PBEsol run on BaSiTeO6 (P-6c2) finished: static dielectric constant = 9.4
PBEsol run on BaCa2Pb3S6 (C2/m) finished: static dielectric constant = 29.5
PBEsol run on KInSe2 (I-4m2) (remark: doubtful) finished: static dielectric constant = 11.6
PBEsol run on Na2Ga2O2SSe (Pm), -1% biaxial strain in the (001) plane finished: static dielectric constant = 7.3